Simulation summary

compound	method	d(ad–Pt), shortest, most stable site [angstrom]	Δz from the clean surface's topmost atom, at the most stable binding site [angstrom]	Bader charge at the preferred adsorption site [e]	absolute Hirshfeld spin moment of the adatom at its most stable site [Bohr magnetons]	energy of the hcp hollow relative to the fcc hollow [eV]
single Mn adatom on 1.5% biaxially tensile-strained Pt(111)	GGA-PBEsol	2.47	1.81	0.82	4.30	-0.018